Computed values

When Ca₃CSe [P-3m1, trigonal] is calculated with r2SCAN, the crystal density is 2.42 g/cc, the formation energy with respect to competing phases is 121 meV/atom, the cohesive energy of the solid is 4.18 eV per atom and the N(EF) is 0.27 per eV per atom. We ran r2SCAN on InGe3N3 [P63/m] and found that its crystal density is 5.08 g/cc, its formation energy with respect to competing phases is 216 meV/atom, its cohesive energy of the solid is 3.96 eV per atom and its N(EF) is 0.40 per eV per atom. We ran r2SCAN+U on Cr₂GeO₅ [Cc, monoclinic] and found that its crystal density is 5.39 g/cc and its formation energy with respect to competing phases is 39 meV/atom. We ran r2SCAN on ZnGa₂S₄ [R3m, rhombohedral] and found that its crystal density is 3.89 g/cc, its formation energy with respect to competing phases is 152 meV/atom and its cohesive energy of the solid is 3.45 eV per atom. In the lab, ZnGa2S4 (thiogallate, I-4) shows a density of 3.8 g/cm³. When Ba₂NiPdO₅ [Pmma, orthorhombic] is calculated with r2SCAN+U, the crystal density is 6.21 g/cc. We ran r2SCAN on Mg₃Cd₂O₅ [P2/m, monoclinic] and found that its crystal density is 5.65 g/cc, its formation energy with respect to competing phases is 81 meV/atom, its cohesive energy of the solid is 4.35 eV per atom and its N(EF) is 0.01 per eV per atom. When Sn₂Nb₂O₅ [P2₁/c, monoclinic] is calculated with r2SCAN+rVV10, the crystal density is 6.04 g/cc, the formation energy with respect to competing phases is 65 meV/atom, the cohesive energy of the solid is 6.07 eV per atom and the N(EF) is 0.12 per eV per atom. When NaCdOF [P4/mmm, tetragonal] is calculated with r2SCAN, the crystal density is 5.55 g/cc and the cohesive energy of the solid is 3.49 eV per atom. We ran r2SCAN on Al₂O₃ [P2/m, monoclinic] and found that its crystal density is 3.14 g/cc, its formation energy with respect to competing phases is 245 meV/atom and its cohesive energy of the solid is 6.21 eV per atom. In the lab, Al2O3 (phase not stated) shows a density of 4 g/cm³ (300 K) and a cohesive energy of 3077 kJ/mol (atomization enthalpy at 298 K, from tabulated formation and atomization enthalpies, thermochemical cycle). When Ti2OSe2 [P-1] is calculated with r2SCAN+rVV10, the crystal density is 5.09 g/cc, the formation energy with respect to competing phases is 87 meV/atom, the cohesive energy of the solid is 5.53 eV per atom and the N(EF) is 0.27 per eV per atom. We ran r2SCAN on V₃SnSb₂ [P2₁/m, monoclinic] and found that its crystal density is 6.75 g/cc, its formation energy with respect to competing phases is 113 meV/atom, its cohesive energy of the solid is 3.84 eV per atom and its N(EF) is 0.77 per eV per atom. We ran r2SCAN on ZrMo2O5 [C2/c] and found that its crystal density is 6.54 g/cc, its formation energy with respect to competing phases is 185 meV/atom and its cohesive energy of the solid is 6.30 eV per atom. We ran r2SCAN+rVV10 on AlCrGeSe₅ [C2/m, monoclinic] and found that its crystal density is 4.62 g/cc, its formation energy with respect to competing phases is 48 meV/atom and its cohesive energy of the solid is 3.78 eV per atom. We ran r2SCAN on Li₂₇Cr₄N₁₆ [Cm, monoclinic] and found that its crystal density is 2.34 g/cc and its cohesive energy of the solid is 3.54 eV per atom. When RhVS₄ [Pca2₁, orthorhombic] is calculated with r2SCAN+rVV10, the crystal density is 4.73 g/cc, the formation energy with respect to competing phases is 79 meV/atom, the cohesive energy of the solid is 4.60 eV per atom and the N(EF) is 0.41 per eV per atom. When B₂TeS₂ [P-1, triclinic] is calculated with r2SCAN+rVV10, the crystal density is 3.72 g/cc, the formation energy with respect to competing phases is 23 meV/atom and the cohesive energy of the solid is 4.62 eV per atom. We ran r2SCAN+rVV10 on YRhGaSb3 [C2/m] and found that its crystal density is 7.49 g/cc, its formation energy with respect to competing phases is 235 meV/atom, its cohesive energy of the solid is 4.14 eV per atom and its N(EF) is 0.44 per eV per atom. When SrCdAlF7 [Pnma] is calculated with r2SCAN, the crystal density is 4.80 g/cc, the formation energy with respect to competing phases is 28 meV/atom and the cohesive energy of the solid is 4.82 eV per atom. We ran r2SCAN+rVV10 on AlSbSiO₆ [P3, trigonal] and found that its crystal density is 4.16 g/cc, its formation energy with respect to competing phases is 84 meV/atom and its cohesive energy of the solid is 5.69 eV per atom. We ran r2SCAN+rVV10 on ScGaSb2 [P2/m] and found that its crystal density is 5.71 g/cc, its formation energy with respect to competing phases is 235 meV/atom, its cohesive energy of the solid is 3.64 eV per atom and its N(EF) is 0.24 per eV per atom. We ran r2SCAN+rVV10 on white tin (Sn) (no spin) and found that its crystal density is 7.27 g/cc, its cohesive energy of the solid is 3.39 eV per atom and its N(EF) is 0.429 per eV per atom. Measurements on Sn (I41/amd) find a cohesive energy of 3.12 eV per atom (sublimation energy). Measurements on Sn (β (white, body-centred tetragonal), I41/amd) find a density of 7.29 g/cm³. When AgTaSb₂S₆ [P2₁/c, monoclinic] is calculated with r2SCAN+rVV10, the crystal density is 5.15 g/cc, the formation energy with respect to competing phases is 64 meV/atom and the cohesive energy of the solid is 4.06 eV per atom. When SnOS [P-1, triclinic] is calculated with r2SCAN+rVV10, the crystal density is 5.17 g/cc, the formation energy with respect to competing phases is 155 meV/atom and the cohesive energy of the solid is 4.21 eV per atom. When SnOS (phase not stated) is measured, the density is 5.31 g/cm³ (experimental, not X-ray). We ran r2SCAN+U+rVV10 on Co2SnO5 [P21/c] (no spin) and found that its crystal density is 6.79 g/cc.